interstitial C near the interface of SiO2 on the polar faces of 4H-SiC (model 3), 4.9 Å into the amorphous SiO2 from interface 1, the Si face, (0001), of 4H-SiC against SiO2, bonded to 1 O + 1 Si at charge +2, bonded to 1 O + 2 Si at charge -1 | TASK (remark: one site in one model; one charge is only metastable; includes a wider rearrangement of the stack; the same calculation in HSE06 missed its lab check) | ε(+1/0) − E_VBM, 4H-SiC: -0.44 eV